Q: What does HSE06+D3 give for Sn6H16O4P2 in P-1 (-0.75% biaxial strain in the (100) plane)?
A: The calculated band gap is 3.69 eV.